## the reaction CH3CH2I* → C2H5* + I* on Mo(110) precovered with 2.3 (EtCp) per nm², 1.75 nm² cell
rev-vdW-DF2 results
remark: the barrier may be too high, as the path starts above the reactants' lowest state; the barrier may be too low, as DFT didn't follow the whole path
breaking C-I bond distance at the TS: 2.73 angstrom
rigid-slab imaginary frequency at the first-order saddle point, given as a positive number: 145 cm^-1
net charge on the adsorbate at the saddle point (Bader partitioning): -0.40 e
ZPE correction to E_a,fwd: -0.06 eV

## the reaction CH3CH2I* → C2H5* + I* on Ru(0001) precovered with 4.9 I per nm², 1.02 nm² cell
rev-vdW-DF2 results
remark: further bonds break past the saddle
breaking C-I bond distance at the TS: 2.80 angstrom
rigid-slab imaginary frequency at the first-order saddle point, given as a positive number: 57 cm^-1
net charge on the adsorbate at the saddle point (Bader partitioning): -0.08 e
ZPE correction to E_a,fwd: -0.13 eV